SOGGA predicts that hexagonal PbAgLa(11$\bar{2}$0) surface (No. 186) (4.9 Å thin film) has an ionization potential (IP) of 3.79 eV. HSE predicts that VPd3Cu2 (P4/mmm) has a density of states N(E) averaged over approximately E$_F$ ± 0.2 eV of 0.547 states/eV per atom. optB88-vdW predicts that the (11-20) surface of CsAuF6 (R-3) (4.0 Å film) has an E$_{vac}$ − E$_{CBM}$ of 6.51 eV. HSEsol gives the (111) surface of UIr3 (Pm-3m) (6.9 Å film) a theoretical electronic band gap of 0.00 eV. In experiments on bulk UIr3 (AuCu3 type, Pm-3m), the band gap is 0 eV (a metal, no gap). r2SCAN+D3(BJ) gives a Ga substitutional on Si (site 5 of 5) in triclinic CaSi$_2$O$_5$ (substitution level 1/8) a substitutional energy of 5.22 eV. GGA-PBEsol gives tetragonal Hg$_5$Mn$_2$(100) surface (No. 127) (4.9 Å thin film) a density of states N(E) averaged over approximately E$_F$ ± 0.2 eV of 0.604 states/eV per atom and a highest spin moment of any atom of 3.970 μ_B. AM05 predicts that monoclinic La$_3$GeSe$_2$ (No. 12) has a density of states N(E) averaged over approximately E$_F$ ± 0.4 eV of 0.379 states/eV per atom. GGA-PBEsol gives the (100) surface of Ca2Rh2Sb (C2/c) (19.2 Å film) a density of states N(E) averaged over approximately E$_F$ ± 0.2 eV of 0.383 states/eV per atom. r²SCAN predicts that a N substitutional on O (site 2 of 3) in tetragonal Ti$_8$CO$_4$ (No. 115) (substitution level 1/8) has a density of states N(E) averaged over approximately E$_F$ ± 0.4 eV of 0.633 states/eV per atom. PET-OMAD-S (machine-learned potential) gives monoclinic Pb$_7$Se$_6$Te (No. 12) a lowest optical-branch frequency at the BZ center (negative for an imaginary mode) of 23.15 cm-1. r²SCAN predicts that a Sb substitutional on Ge (site 1 of 5) in triclinic SnSi$_6$C$_2$Ge$_5$ (No. 1) (substitution level 1/10) has a density of states N(E) averaged over approximately E$_F$ ± 0.4 eV of 0.126 states/eV per atom. HSE predicts that rhombohedral Ga$_2$In$_3$P$_4$Sb(11$\bar{2}$0) surface (No. 160) (6.2 Å thin film) has an ionization potential (IP) of 5.49 eV. r2SCAN-L gives orthorhombic Zr$_2$I$_5$Br (No. 38) (remark: doubtful: it includes the strain energy of another functional's geometry) an E$_{form}$ of -1.32 eV per atom. r²SCAN predicts that monoclinic CoYF$_5$ (No. 15) has a theoretical largest energy gap near the Fermi level of 1.744 eV and a theoretical energy gap between occupied and unoccupied states of 1.744 eV. PET-MAD-S 1.6 (machine-learned potential) predicts that a neutral Ge vacancy (next to 2 Ge and 8 Mo) in monoclinic Mo$_4$VGe$_3$ (No. 15) (32-atom simulation cell, with respect to the elemental phases) has a defect formation energy of 0.86 eV. r2SCAN+SOC predicts that tetragonal SnTe$_3$(100) surface (No. 129) (4.4 Å thin film) (remark: doubtful) has a density of states N(E) averaged over approximately E$_F$ ± 0.2 eV of 0.263 states/eV per atom. GGA-PBEsol gives an In substitutional on Sn in monoclinic SnHgCu$_2$Se$_2$Te$_2$ (No. 5) (doped with 16.7% indium) a density of states N(E) averaged over approximately E$_F$ ± 0.4 eV of 0.261 states/eV per atom. HSE predicts that a neutral Ge vacancy (next to 4 Si) in monoclinic SnGe$_5$Si$_8$ (No. 8) (42-atom simulation cell) has a theoretical energy gap between occupied and unoccupied states of 0.000 eV. LDA predicts that a neutral In vacancy (6-fold site) in BaIn4Sb2 (C2/m) (28-atom cell) (remark: doubtful: the average over energy may be far from the value at the Fermi level itself, and can even change the other way) has a density of states N(E) averaged over approximately E$_F$ ± 0.4 eV of 0.413 states/eV per atom. MACE-MPA-0 (machine-learned potential) gives triclinic Y$_2$K$_2$Si$_2$SeS$_7$ (No. 1) a G$_H$ of 12.75 GPa, an aggregate Young's modulus Y (VRH) of 32.49 GPa, a maximum zone-centre vibrational frequency of the computational cell of 538.7 cm-1, an alloy formation enthalpy from the P21 parent compounds KYSiS$_4$ and KYSiSe$_4$ of 6.567 meV atom⁻¹, an isotropic Poisson ratio (VRH) of 0.274 and a v$_L$ (polycrystal) of 3.825 km/s. HSE gives a (010)-oriented film of AlCa$_2$Si (thickness: approx. 11 Å, indexing: ordered cell, substitution: Sr for outermost Ca) a WF of 3.08 eV. PET-OMat-S (machine-learned potential) gives CsRb2Ag3As2 (R-3m) a cell volume per atom of 32.6 Å³ per atom. r2SCAN+rVV10+SOC gives Sn substituting for As in AsP3 (Cm) (1 in 12) a substitutional energy of 0.31 eV. r2SCAN+D3(BJ) gives a two-dimensional structure of orthorhombic BiSbS$_2$I$_2$ (No. 31) (2-layer-thick film) an E$_{vac}$ − E$_{CBM}$ of 3.94 eV.